We ran GGA-PBE on a (112̄0)-oriented surface of 1H-CaAlSi (film thickness 8.4 Å) and found that its work function is 4.1 eV.

When a (110)-oriented surface of Cd₂SSe [P4/mmm] (film thickness 13.8 Å) is calculated with PBEsol+D3(BJ) (remark: doubtful), the work function is 5.1 eV.

When a (0001)-oriented surface of TiTa₂ [P3̄m1] (film thickness 8.5 Å) is calculated with GGA-PBE, the work function is 3.6 eV.

When a (100)-oriented surface of MnSnGe [P4/nmm] (film thickness 6.5 Å) is calculated with GGA-PBE (remark: not the ground state), the work function is 4.4 eV.

We ran r²SCAN+D3(BJ) on a (010)-oriented surface of ZrTiSi₂ [Pmn2₁] (film thickness 20.1 Å) and found that its work function is 2.5 eV.

When a (110)-oriented surface of HfTiSi₄ [F222] (film thickness 8.5 Å) is calculated with GGA-PBEsol, the work function is 4.2 eV.

We ran r²SCAN on a (110)-oriented surface of Mo₂Cr [I4/mmm] (film thickness 8.7 Å) (remark: doubtful) and found that its work function is 4.7 eV.

We ran GGA-PBEsol on the (11-20) surface of MnSb [P63/mmc] (8.0 Å film) and found that its work function is 4.4 eV.